First-principles data

We ran r2SCAN on a defect pair of O at a substitutional site and O at a substitutional site (O_C–O_C) in diamond (C) (charge -1, Cs but nearly C2h symmetry) and found that its mean O–C distance over 2 neighbors of the defect O with the shorter nearest-C distance is 1.377 angstrom, its average O–C bond length (2 bonds) for the defect O atom farther from its nearest C is 1.384 angstrom and its total spin magnetic moment is 1 Bohr magnetons.